Simulation summary

r2SCAN+rVV10 run on zero-bias MIM junction of FE Hf0.5Zr0.5O2(001) (Pca2_1) with Mo(110) on both sides, 8 cation planes thick, ordered alloy, bcc Mo strained to fit the film, single domain, polarization counted from cubic fluorite, with Sn in place of all the outermost cations at its top interface, polarized toward the top interface, planes counted from the interface that the polarization points away from (remark: not checked against measurements; an interface reacted) finished: average Bader charge of the cations in cation plane 1 = 2.45 e, average Bader charge of the cations in cation plane 2 = 2.67 e, average Bader charge of the cations in cation plane 3 = 2.67 e, average Bader charge of the cations in cation plane 4 = 2.67 e, average Bader charge of the cations in cation plane 5 = 2.67 e, average Bader charge of the cations in cation plane 6 = 2.67 e
rev-vdW-DF2 run on reaction MoO2(acac)2* → MoO2(CH3C(O)CHC(CH2)O)(acac)* + H* on Mo(111), acac: acetylacetonate finished: d_TS(C-H), breaking bond = 1.55 angstrom, magnitude of the imaginary frequency at the transition state in the rigid-slab approximation = 986 cm⁻¹, net Bader charge on the adsorbate in the activated complex = -3.04 e, zero-point vibrational energy correction to the forward reaction barrier = -0.12 eV
RPBE//rev-vdW-DF2 run on reaction Co(tmeda)Cl2* + O* → Co(CH3N(CH3)CH2CHN(CH3)CH3)Cl2* + OH* on Co(0001), tmeda: tetramethylethylenediamine (remark: a bond is so stretched that an adsorbate may be little more than its pieces; the barrier may be far too high, as the path may not begin at the reactant's lowest pose; further bonds break past the saddle) finished: transition-state energy relative to the separately adsorbed reactants = 2.50 eV
HSE06-D3(BJ)//r2SCAN+rVV10 run on glassy ZrF4, reaction Zr* + 4 F* + 3 Hhfac(g) → Zr vacancy + ZrF(hfac)3(g) + 3 HF(g) at a top Zr atom (originally bonded to 6 F), periodic surface cell, 1.39 nm² in area (remark: r2SCAN+rVV10 missed its lab check on which materials etch; one site of one small amorphous model) finished: overall reaction energy per removed atom = 2.36 eV
transition-state theory on rev-vdW-DF2//r2SCAN+rVV10 run on bare Rh(111), reaction SiCl4 → SiCl3* + Cl* (dissociative adsorption), 0.99 nm² cell (remark: r2SCAN+rVV10 missed its lab check on barriers; its electronic state is in doubt; r2SCAN+rVV10's magnetism here may be an artefact) finished: base-10 logarithm of the per-site rate (s⁻¹, per free site) of barrier crossing from the gas at 1 Torr and 100 °C = 3.8, base-10 logarithm of the per-site rate (s⁻¹, per free site) of barrier crossing from the gas at 1 Torr and 200 °C = 3.4, base-10 logarithm of the per-site rate (s⁻¹, per free site) of barrier crossing from the gas at 1 Torr and 300 °C = 3.2, base-10 logarithm of the per-site rate (s⁻¹, per free site) of barrier crossing from the gas at 1 Torr and 400 °C = 3.0, log k (base 10, s⁻¹) referenced to the adsorbed state, T = 100 °C = 8.3, log k (base 10, s⁻¹) referenced to the adsorbed state, T = 200 °C = 9.2
hybrid DFT (HSE06) run on β-silicon nitride, silver on the silicon site (Ag_{Si}), charge -2, spin 1/2, about Cs symmetry, nucleus: Si with 4 N at 1.66 to 1.75 Å, 3.13 Å from the atom with the most spin finished: local spin population from Voronoi analysis = 0.003 electrons, atomic s spin population ρ_s (PAW sphere) = -0.001 electrons, atomic p spin population ρ_p (PAW sphere) = -0.001 electrons, atomic d spin population ρ_d (PAW sphere) = 0.004 electrons
r2SCAN+rVV10 run on capacitor at V = 0 (film: wurtzite Ga0.67Sc0.33N (0001), both electrodes: TiC (111) with C termination), 8 cation layers thick, ordered alloy with zigzag minority-cation chains, rock-salt TiC strained to match the film, single domain (remark: not checked against measurements; the electrode is strained by up to 6.3%; an electrode reconstructed; an interface reacted) finished: out-of-plane electric field in the film (negative when opposite to the polarization) = 1.0 MV/cm
DFT (r2SCAN) run on ordered Hf0.5Zr0.5O2 (Pc, monoclinic), carbon-gallium pair (C_{O}–Ga_{Hf}), polar orthorhombic phase, Hf and Zr in alternate (001) planes, charge +3, at a 3-fold site of O, C1 symmetry, local vibrational mode: the 2nd highest of 4 (remark: its lab check passed, but had no case like this; the structure may be metastable in r2SCAN) finished: ¹²C→¹³C isotope shift of the harmonic frequency for the defect's C atom = -23.0 cm⁻¹, harmonic wavenumber shift Δν for ¹⁸O-for-¹⁶O substitution at one oxygen atom 1.40 Å from the defect's carbon = -9.5 cm⁻¹
DD-PBE0 on HSE06 geometries run on cubic Y2O3 (Ia-3), Ca on Y's site next to Si on Y's site, charge -1, spin 1/2, on the Y site with 6 O at a mean 2.28 Å and the Y site with 6 O at a mean 2.28 Å, about C1 symmetry (remark: this charge is never the stable one) finished: net spin magnetization summed over all Ca sites = 0.00 electrons, net spin magnetization summed over all O sites = 0.38 electrons, net spin magnetization summed over all Si sites = 0.01 electrons, net spin magnetization summed over all Y sites = 0.61 electrons
DFT (r2SCAN) run on BP (F-43m) with Ge on 3.12% of the P sites (1.3×10²¹ cm⁻³), periodic array of neutral dopants, at the undoped r2SCAN lattice, no spin-orbit coupling (remark: not checked against measurements) finished: number of mobile holes per impurity atom = 1
r2SCAN with a full core hole run on a-In–Ga–Zn–O with cation ratio In:Ga:Zn = 5:1:3, O atom (neighbours Zn at 2.01 Å (which has 5 O), In at 2.10 Å (6 O), In at 2.10 Å (5 O), In at 2.27 Å (6 O)), melt-quench model no. 6, without defects, 1 eV smearing, energy calibration from the experimental ZnO peak position (remark: not checked against measurements; a learned potential made the glass) finished: O K-edge σ_abs at peak 1 of 4 = 0.75 Mb, peak absorption cross section at the oxygen K edge (2nd peak out of 4) = 0.95 Mb, O K-edge absorption cross section at the 3rd of 4 peaks = 0.74 Mb, cross section at the 4th of 4 maxima in the O K-edge XANES = 0.51 Mb
DFT (r2SCAN) run on Si vacancy near the HfO2/Si(001) interface, 0.3 Å into the Si from interface 2, the lower (001) face of Si against HfO2, at a site bonded to 2 O + 2 Si (remark: one site in one model; includes a wider rearrangement of the stack; not converged with the cell's size; the same calculation in HSE06 missed its lab check) finished: effective correlation energy U_eff at charge state -1 = 0.94 eV, effective correlation energy U_eff at charge state -2 = -1.05 eV